DFT results

r²SCAN gives the (110) surface plane of carbon (#227) (H-terminated 6.3 Å slab) a calculated band gap of 2.69 eV. As measured, bulk C (diamond, Fd-3m) has a band gap of 5.5 eV (300 K).
HSE06@PBE gives a two-dimensional (2D) nanosheet of HfSSe (#11) (N = 2 layers) a calculated band gap of 1.48 eV.
HSE06+D3(BJ)-ATM gives the (001) surface plane of W2MoSi6 (#21) (19.8 Å thick layer) a calculated band gap of 0.00 eV.
SCAN predicts that the (110) surface plane of cubic gallium arsenide (10.0 Å thick layer) has a calculated band gap of 0.97 eV. As measured, bulk GaAs (zincblende, F-43m) has a band gap of 1.4 eV.
HSE06@PBE gives the (010) surface plane of silica (#33) (14.1 Å thick layer) a calculated band gap of 5.68 eV. When bulk SiO2 (phase not stated) is measured, the band gap is 9.1 eV (298 K).
r²SCAN predicts that the (100) surface plane of GePb2 (#119) (4.7 Å thick layer) has a calculated band gap of 0.00 eV.
HSE06@PBE predicts that wurtzite zinc selenide (#186) has a calculated band gap of 2.15 eV. Measurements on it find a band gap of 2.83 eV (wurtzite, 300 K, direct).
r²SCAN predicts that the (11-20) surface plane of akimotoite (magnesium metasilicate) (4.7 Å thick layer) has a calculated band gap of 4.63 eV. As measured, bulk MgSiO3 (enstatite, Pbca) has a band gap of 8.8 eV (300 K, normal-incidence specular reflectance).
optB88-vdW predicts that CoSb2Te4 (#166) has a calculated band gap of 0.00 eV.
PBEsol gives MgCdHgTe3 (#21) a calculated band gap of 0.58 eV.
PBEsol0 predicts that Li8SnWO8 (#2) has a calculated band gap of 4.08 eV.
SCAN gives Zr6GaTe2 (#189) a calculated band gap of 0.00 eV.
HSE06 gives ordered Sn0.25Ge0.25Si0.5O2 (#5) a calculated band gap of 5.13 eV.
LDA gives Ti2AgIn (P4mm) a calculated band gap of 0.00 eV.
optB88-vdW gives NbWS4 (#1) a calculated band gap of 0.00 eV.
PBE+D3 predicts that ordered SnS1.75Se0.25 (#8) has a calculated band gap of 0.94 eV.
HSE06+D3(BJ) gives Mg2SeTe (P-6m2) a calculated band gap of 1.88 eV.
HSE06 predicts that Cs6Cu2SO (P-3m1) has a calculated band gap of 2.40 eV.
HSE06@PBE predicts that a sheet of In2SeS (P-3m1) (2 layers) has a calculated band gap of 1.84 eV.
PBE0@PBE predicts that ordered Mg0.25Cd0.5Zn0.25Te (#82) has a calculated band gap of 2.70 eV.
PBE gives trigonal lithium niobate a calculated band gap of 3.49 eV. Measurements on it find a band gap of 4.2 eV (trigonal, single crystal).
SCAN predicts that Ga2Ge2O7 (C2/c) has a calculated band gap of 2.97 eV.
HSE06 gives the (110) surface plane of NbBi (#109) (5.5 Å thick layer) (remark: doubtful: the step to a band edge, which was taken from another method's bands, may not hold here) a calculated band gap of 0.00 eV.
PBE+D3(BJ) gives ordered AlAs0.25P0.75 (#215) a calculated band gap of 1.33 eV.